* aminated monoclinic HfO2(001), with 3.8 bridging NH2 and 3.8 bridging OH per nm², surface Hf atom (bonded to 5 O and N, and to O of the adsorbate; 1.2 Å below the adsorbate-free surface's top heavy atom) beside reacted hexafluoroacetylacetone (enol) (split into C5HF6O2 (on Hf) and H (on O)), coverage 0.95 per nm²: r2SCAN ΔSCF on r2SCAN+rVV10 geometries (remark: its lab check passed, but had no case like this; the surface is metastable, as it has a lower form; its calibration, in a metal, may not carry over; other products may be lower; less sure for a transition metal in a compound) Hf 4f7/2 binding energy (referenced to the vacuum level of the adsorbate-free surface, calibrated to one measured line) 21.06 eV